First-principles data

Q: What does PBEsol+D3 give for Zn3Sn2SiO9 in #5 (remark: doubtful: it includes the strain energy of another functional's geometry)?
A: The energy of mixing ΔE_mix (reference states: ZnSiO3 and ZnSnO3, both in space group Amm2) is -3.814 meV per atom.